Computed values

Compound & System & Method & Remark & Log10 of the uptake rate on W(110) over that on SiO2 (150 °C) \\
\hline
W(110) (clean) vs. a-SiO$_2$ (4.1 OH nm⁻²) & initial uptake of HfCl4 after the inhibitor hexafluoroacetylacetone (enol) (100 Pa; a full layer wherever it stays), precursor supplied at 10 Pa & transition-state theory on r2SCAN+rVV10 (no better than guessing on published processes) & this method missed its lab check on sticking probabilities; first steps on ideal surfaces, not a film's selectivity; one patch of a glass that a learned potential made; the slab has a lower form; this approach missed its lab check on selectivity; uptake on W(110) is rough & 0.0 \\